Calculated properties

Calculations on MnP-type RhAs with DFT-r2SCAN yield a magnetic moment of 0.00 μB/atom.

With DFT-HSE06, we obtain for Be₂HgSe₃ (space group Cc, no. 9) a magnetic moment of 0.00 μB/atom.

With HSE06+D3, we obtain for GaCdSbS (space group R3m, no. 160) a magnetic moment of 0.00 μB/atom.

Calculations on Na3SiTe3 (space group P21/c) with DFT-r2SCAN yield a magnetic moment of 0.00 μB/atom.

Calculations on VGdO₃ (space group Pnma, no. 62) with r²SCAN+U yield a magnetic moment of 1.00 μB/atom.

Calculations on Mg5ZnO6 (space group C2/m) with r²SCAN+U yield a magnetic moment of 0.00 μB/atom.

Calculations on TiMnLa₂O₆ (space group P2₁/c, no. 14) with DFT-r2SCAN yield a magnetic moment of 0.00 μB/atom.

With rev-vdW-DF2, we obtain for Ti₂Ge (space group P-62m, no. 189) a magnetic moment of 0.00 μB/atom.